First-principles data

HSE06 with spin-orbit coupling where it matters, averaged at 300 K gives Br2Cd3ClSb in #6 a HSE06 mean hole effective mass mh* of 0.36 m_e.
HSE06 with spin-orbit coupling where it matters, averaged at 300 K, over all directions gives ZnIn2Te4 (zinc indium telluride) in #82 a HSE06 mean hole effective mass mh* of 0.52 m_e.
HSE06 with spin-orbit coupling where it matters, averaged at 300 K, over all directions gives Cu6SnWSe8 (copper tin tungsten selenide) in #216 a HSE06 mean hole effective mass mh* of 0.92 m_e.
HSE06 with spin-orbit coupling where it matters, averaged at 300 K, over all directions gives K2CdSnO4 in C2 a HSE06 mean hole effective mass mh* of 2.68 m_e.
HSE06 with spin-orbit coupling where it matters, averaged at 300 K, over all directions predicts that β-O7Si2Y2 in #12 has a HSE06 mean hole effective mass mh* of 2.93 m_e.
HSE06 with spin-orbit coupling where it matters, averaged at 300 K gives Pb4Zr3TiO12 (lead zirconium titanium oxide) in #1 (carriers: holes) a HSE06 mean hole effective mass mh* of 0.81 m_e.
HSE06 with spin-orbit coupling where it matters, averaged at 300 K, over all directions predicts that Ga2SbSe4 in #126 has a HSE06 mean hole effective mass mh* of 1.75 m_e.
HSE06 with spin-orbit coupling where it matters, averaged at 300 K, over all directions predicts that Ba4Hf3TiO12 in P4/mmm (carriers: holes) has a HSE06 mean hole effective mass mh* of 2.73 m_e.
HSE06 with spin-orbit coupling where it matters, averaged at 300 K, over all directions gives Sn3WO6 (tin tungsten oxide) in #15 a HSE06 mean hole effective mass mh* of 4.10 m_e.
HSE06 with spin-orbit coupling where it matters, averaged at 300 K, over all directions gives AgIn5S4Se4 in #111 a HSE06 mean hole effective mass mh* of 1.13 m_e.
HSE06 with spin-orbit coupling where it matters, averaged at 300 K, over all directions predicts that OSZn2 in #122 has a HSE06 mean hole effective mass mh* of 1.32 m_e.
HSE06 with spin-orbit coupling where it matters, averaged at 300 K, over all directions predicts that monoclinic Cu2GeS3 has a HSE06 mean hole effective mass mh* of 0.61 m_e.